With RPBE ΔSCF on r²SCAN+rVV10 geometries, we obtain for a surface Co atom (bonded to 7 Si, and to Si of the adsorbate; 0.5 Å below the adsorbate-free surface's top heavy atom) beside reacted SiH3Cl (split into SiH3 (on Co and Si) and Cl (on Co and Si)) on bare CoSi2(111), ending in a Si-Co-Si trilayer (coverage 0.91 per nm²) (remark: its lab check passed, but had no case like this; other products may be lower) a cobalt 2p3/2 core-electron binding energy shift (ΔCEBE) from the same level in the substrate of 0.28 eV.
Calculations on a surface Co atom (bonded to H and 9 Co; level with the adsorbate-free surface's top heavy atom; one of 2 alike) beside reacted H2 (split into 2 × H (on Co)) on clean Co(0001) (coverage 1.19 per nm²) with PBEsol ΔSCF on r²SCAN+rVV10 geometries (remark: other products may be lower; about the mean of a spin-split line) yield a cobalt 2p3/2 core-electron binding energy shift (ΔCEBE) from the same level in the substrate of -0.12 eV.
Calculations on a Co atom (bonded to 5 C and Co) of intact adsorbed dicobalt hexacarbonyl tert-butylacetylene on clean (110) surface of RuAl (coverage 1.00 per nm²) with r²SCAN ΔSCF on r²SCAN+rVV10 geometries (remark: not checked against measurements; at best metastable, as a reacted form is lower; less sure for a transition metal in a compound) yield a core-level Co 2p3/2 binding-energy shift (relative to Co bonded to 5 C and Co in gaseous CCTBA, after adding the adsorbate-free surface's work function) of -2.11 eV, an initial-state part of the Co 2p3/2 shift (relative to Co bonded to 5 C and Co in gaseous CCTBA, after adding the adsorbate-free surface's work function) of -0.07 eV and a final-state (screening) part of the Co 2p3/2 shift (relative to Co bonded to 5 C and Co in gaseous CCTBA, after adding the adsorbate-free surface's work function) of -2.04 eV.
Calculations on a Co atom (bonded to 5 C, and to 3 Ir of the surface) of intact adsorbed CoCp2 on clean Ir(111) (coverage 0.98 per nm²) with PBEsol ΔSCF on r²SCAN+rVV10 geometries (remark: not checked against measurements; partly dissociated, with a bond stretched by over 18%; less sure for a transition metal in a compound) yield a core-level Co 2p3/2 binding-energy shift (relative to Co bonded to 7 C in gaseous CoCp(CO)2, after adding the adsorbate-free surface's work function) of -2.22 eV.